DFT results

tetragonal Ga$_3$NiCaGe (space group I4mm, tetragonal) by r²SCAN → net magnetic moment μ 0.00 μB per atom
Na2Re3O9 (space group P-3m1) by r²SCAN → root mean square Fermi velocity 7.56 10⁵ m/s
tetragonal TaHgCsTe$_4$ (space group I$\bar{4}$, tetragonal) by r²SCAN → ρ 6.04 g/cc, decomposition energy (negative if stable) 29 meV per atom, cohesive energy per atom 3.16 eV/atom
rhombohedral CaTl$_2$Se$_2$ (space group R$\bar{3}$m, rhombohedral) by r2SCAN+rVV10 → electron band mass 1.00 m₀